Simulation summary

tetragonal (P42/nmc) ZrO2 with Er on 6.25% of the cation sites and compensating vacancies on 1.56% of the O sites, clamped to the polar phase's (001) plane at -2% biaxial strain, in its own lowest orientation, one quasi-random Zr30Er2O63 cell
functional: PBEsol
remark: not checked against measurements
shortest edge of the pseudocubic cell: 4.963 Å
middle edge of the pseudocubic cell: 5.123 Å
longest edge of the pseudocubic cell: 5.159 Å

hexagonal La2O3 (P-3m1), vacancy of O, on the O site with 6 La neighbours at a mean 2.73 Å, net spin 1 μB at charge +1 and 0 μB at charge 0
functional: r2SCAN
remark: such energies were too low in their lab check
vertical emission energy if radiative (electron capture at charge +1): 0.16 eV
vertical photoionization energy (electron release from charge 0): 1.33 eV

TiN(111), with a full layer of O in the places of the next N, and H on one O in three, etch step *Ti + *OH + HBr(g) → *Ti-Br + H2O(g) (HBr turning OH into H2O), 0.93 nm² cell
functional: r2SCAN+rVV10
remark: not checked against measurements
reaction energy (from the separated reactants to the separated products): 0.11 eV

hydroxylated monoclinic HfO2(-111), with 2.3 terminal OH and 2.3 bridging OH per nm², F atom (bonded to B, and to Hf of the surface; one of 2 alike) of intact adsorbed BF3, coverage 0.76 per nm²
functional: r2SCAN ΔSCF on r2SCAN+rVV10 geometries
remark: not checked against measurements
core-level F 1s binding-energy shift (relative to F bonded to B in gaseous BF3): -3.20 eV
initial-state part of the F 1s shift (relative to F bonded to B in gaseous BF3): -0.89 eV
final-state (screening) part of the F 1s shift (relative to F bonded to B in gaseous BF3): -2.31 eV

Al vacancy on Al-terminated L12 Al3Lu(110), ideal cut, lowest-energy termination
functional: r2SCAN
remark: not checked against measurements; a lower path may exist; this ideal face wouldn't be stable in equilibrium
Vineyard attempt frequency (across [001]): 9.2 THz
magnitude of the saddle's imaginary frequency (across [001]): 4.2 THz

bare W(110), reaction Ru(C6H6)(chd) → C12H13Ru* + H* (by C-H scission; Ru(C6H6)(chd) = (benzene)(1,3-cyclohexadiene)ruthenium), 1.13 nm² cell, gas at 10 Pa
functional: transition-state theory on rev-vdW-DF2//r2SCAN+rVV10
remark: this method missed its lab check on sticking probabilities
log10 of the reverse rate constant in s⁻¹ (250 °C): -2.7
log10 of the reaction probability per collision (250 °C): 0.0

gaseous SiF2(SMe)⁺, singlet, cation of: difluoro(methanethiolato)silicon
functional: ωB97X-D3(BJ)
Hirshfeld charge on the Si atom: 0.82 e
Hirshfeld charge on each F atom: -0.09 e
Hirshfeld charge on the methanethiolato ligand: 0.36 e

amorphous form of InGaZnO₄, Ga atom (bonded to 4 O; 2.90 Å from the defect) at an O vacancy (charge +2; the missing O was bonded to 1 Ga and 2 Zn; nearest metals Zn at 2.6 Å, Zn at 2.8 Å, Zn at 2.9 Å, Ga at 2.9 Å and Ga at 3.5 Å)
functional: r2SCAN
remark: such values missed their lab check; a learned potential made the glass
quadrupole coupling C_Q of ⁷¹Ga: -33.5 MHz
field-gradient asymmetry η: 0.77

cubic diamond (C), Mo_C, net spin 0 μB at charge +2 and 1 μB at charge +1
functional: r2SCAN
remark: a lower electronic state was found; one charge would lose its carrier to a band; such values missed their lab check
relaxation energy (charge +2, from the geometry of charge +1): 0.97 eV
Huang Rhys factor (charge +2, from the geometry of charge +1): 24
effective phonon energy (charge +2, along the +2/+1 configuration coordinate): 41 meV
relaxation energy (charge +1, from the geometry of charge +2): 0.65 eV
Huang Rhys factor (charge +1, from the geometry of charge +2): 24
effective phonon energy (charge +1, along the +2/+1 configuration coordinate): 28 meV

the reaction SiF3CH3* → CH3* + SiF3* on Ni-terminated δ-Ni2Si(100) (axes b < a < c)
functional: RPBE//rev-vdW-DF2
remark: the reactant is unbound in this method, so this means little
activation barrier from the adsorbed reactant: 1.00 eV

the reaction AlH3Cl* → AlH2Cl* + H* on Al/Rh-terminated RhAl(110)
functional: rev-vdW-DF2
remark: this method puts whole depositions too far uphill
reaction energy (each species adsorbed separately): -0.47 eV

anatase TiO2 with 1 Zn for Ti and 1 interstitial Zn in 8 formula units, lowest arrangement found, stress-free, space group P1, the ideal anatase cell's axes a ≤ b
functional: PBEsol on r2SCAN+rVV10 geometries
remark: this method missed its lab check
optical permittivity along a: 6.43
optical permittivity along b: 6.15
optical permittivity along c: 5.93

amorphous In-Ga mixed oxide with a molar In-to-Ga ratio of 3:1, In atom (neighbours O at 2.07, 2.07, 2.09, 2.09 and 2.29 Å; nearest metal In at 3.12 Å), defect-free, quenched sample 2
functional: LAK ΔSCF on r2SCAN geometries
remark: not checked against measurements; a learned potential made the glass
core-level In 3d binding-energy shift (relative to its element's mean in the defect-free film): -0.17 eV

aqueous conversion of [Ti(NO2)(OH)3(H2O)] (distorted octahedral, singlet, ligand bound by 2 O) to [Ti(NO2)(OH)3(H2O)2] (octahedral, singlet, ligand bound by 1 O), balanced by liquid water; ligand, in any protonation state: nitrite
functional: PBE0-D3(BJ)/SMD//B3LYP-D4 with no outer waters
remark: not checked against measurements
standard Gibbs energy change at 25 °C: 10.8 kJ/mol

In-substituted wurtzite Al₀.₇₅Sc₀.₂₅N (8.33% cation-site substitution), stress-free, one quasi-random Al32Sc12In4N48 cell
functional: r2SCAN+rVV10
effective coordination number of N: 3.8
mean bond length of N: 1.946 Å

reaction IrF* → Ir* + F* on Ir(111) precovered with 3.9 CO per nm², 1.03 nm² cell
functional: r2SCAN+rVV10//rev-vdW-DF2
remark: this method puts whole depositions too far uphill
reaction energy (each species adsorbed separately): 1.42 eV